Simulation summary

With DFT-LDA, we obtain for RbAgC2N2 (space group R-3m) (remark: doubtful: it relaxed to a cell whose proportions differ from the given one's by over 8%) a hole effective mass (harmonic mean over directions) of 2.568 m₀.
Calculations on CsGaTe2 (space group Ama2) with r2SCAN meta-GGA yield a hole effective mass (harmonic mean over directions) of 0.912 m₀.
Calculations on Lu2CrAlO6 (space group P4/mmm) with r2SCAN meta-GGA (remark: not the ground state) yield a hole effective mass (harmonic mean over directions) of 1.526 m₀, an arithmetic mean of the Voigt and Reuss shear moduli of 125.9 GPa, an aggregate Young's modulus Y (VRH) of 317.6 GPa, an elastic stiffness coefficient c11 of 387.1 GPa, an elastic stiffness coefficient c12 of 173.5 GPa and an elastic stiffness coefficient c13 of 105.0 GPa.
Calculations on pavonite (AgBi3S5) (-1.5% (100) biaxial strain) with DFT (PBEsol) yield a hole effective mass (harmonic mean over directions) of 0.508 m₀, an energy relative to the unstrained structure of 2.426 meV atom⁻¹ and a direction-averaged in-plane stress σ_ip (positive for tension) of -1.059 GPa.
With DFT-LDA, we obtain for CaAu2GeS2Se2 (space group C2) a hole effective mass (harmonic mean over directions) of 0.624 m₀.
Calculations on LiTaO2 (space group P63/mmc) with DFT (PBEsol) yield a hole effective mass (harmonic mean over directions) of 0.644 m₀, an arithmetic mean of the Voigt and Reuss shear moduli of 115.3 GPa, an aggregate Young's modulus Y (VRH) of 282.9 GPa, an elastic stiffness coefficient c11 of 480.6 GPa and an elastic stiffness coefficient c12 of 119.3 GPa.
Calculations on magnesium metagermanate (MgGeO3) (space group P2_1/m) (uniaxial [010] strain of +3%, laterally clamped) with LMBJ (remark: doubtful) yield a hole effective mass (harmonic mean over directions) of 4.308 m₀.
Calculations on sodium hydrogen selenide (NaHSe) (space group P2_1/m) (+0.75% shear deformation between [001] and [010]) with DFT (PBEsol) yield a hole effective mass (harmonic mean over directions) of 0.565 m₀, an energy relative to the unstrained structure of 0.016 meV atom⁻¹ and a shear component of the stress tensor of 0.038 GPa.
With rVV10, we obtain for C12H12S4 (space group P2_1/c) (under 6 GPa pressure) (remark: doubtful: the cell isn't fully relaxed) a hole effective mass (harmonic mean over directions) of 0.619 m₀.
Calculations on InPbI3 (space group Cmcm) with LAK yield a hole effective mass (harmonic mean over directions) of 1.195 m₀.
With DFT (PBEsol), we obtain for MgMn2Zn3S2Se4 (space group Cm) a hole effective mass (harmonic mean over directions) of 0.331 m₀ and a maximum local spin moment of 4.221 μ_B.
Calculations on Ga2Al2PSb3 (space group C2) with r2SCAN meta-GGA yield a hole effective mass (harmonic mean over directions) of 0.191 m₀, an arithmetic mean of the Voigt and Reuss shear moduli of 37.67 GPa, an aggregate Young's modulus Y (VRH) of 93.93 GPa, a ν (Hill average) of 0.247 and a Vickers hardness H_V from an empirical formula of 5.688 GPa.